Computed values

| compound | symmetry | theory | formation enthalpy [eV atom⁻¹] | experiment |
|---|---|---|---|---|
| Rb2Ni2(SeO3)3 | R3m | r2SCAN+U | -1.32 | - |
| Tl2PbCdSe4 | I-42m, #121 | r2SCAN+rVV10 | -0.45 | - |
| Mo5B3 | I4/mcm, #140 | PBE | -0.36 | - |
| Sc4Ir7Si6 | Im-3m, #229 | PBE | -1.05 | - |
| V(OH)2 | P-3m1 | r2SCAN+U+rVV10 | -1.53 | - |
| kesterite Cu2NiSnS4 | - | r2SCAN+rVV10 | -0.42 | - |
| Ta4VN5 | P-6m2, #187 | r2SCAN | -1.31 | - |
| LaPtTe | Pnma, #62 | r2SCAN+rVV10 | -1.22 | - |
| pyrite-type OsTe2 | - | r2SCAN | -0.13 | - |
| NO2 | P3_1, #144 | r2SCAN+D4 | -0.13 | - |
| PtBr4 | I4_1/a, #88 | r2SCAN+rVV10 | -0.32 | PtBr4 (Pbca): formation enthalpy = -38 kcal/mol (298 K) |
| L10 TiIr | - | PBE | -0.85 | - |
| LaF3 | P63/mmc | optB86b-vdW | -4.31 | LaF3 (P-3c1): formation enthalpy = -421 kcal/mol, or -4.56 eV/atom (298 K) |
| AcCuMgSe3 | Cmcm | HSE06 | -1.51 | - |
| LiBe3F7 | R3 | PBE | -3.10 | - |
| U5Ge3 | P6_3/mcm, #193 | PBE | -0.04 | formation enthalpy = -56.2 kcal/mol (298 K) |